Simulation summary

GGA-PBEsol run on Na2UO4 [Pbam], +4.5% shear strain between [100] and [010] (remark: without LO-TO splitting) finished: highest phonon wavenumber at q = 0 (without LO–TO splitting) = 749 cm⁻¹
revPBE0 run on Cs₂Mg₂KTlTe₄ [Cm, No. 8] finished: calculated direct gap E_g,dir = 3.365 eV
HSE run on Nb₈Rh [I4/mmm, No. 139] finished: formation enthalpy = -0.2 eV/atom
GGA-PBEsol run on CoRu₂Au [P4/mmm, No. 123] finished: ρ_calc = 14.15 g/cm3, mean NN distance = 2.555 Å, unit-cell parameter a = 2.663 Å, lattice parameter c = 7.579 Å, avg. NN distance at the Au site (12 neighbors) = 2.776 Å
GW (G0W0@HSE06) run on ZnSiO₃ [Amm2, No. 38], on the lattice of ZnGeO3 finished: calculated direct gap E_g,dir = 5.905 eV
GGA-PBEsol run on Sc₄Pt₃In [R-3m, No. 166] finished: formation enthalpy = -1.0 eV/atom
HSE06+D3(BJ) run on TaWSSe₃ [P-3m1, No. 164] finished: lowest optical phonon frequency at Γ (imaginary shown as negative) = 18.54 cm⁻¹
HSE run on CO₂ [P4₂/mnm, No. 136], started as P42/mnm finished: calculated energy gap = 8.4 eV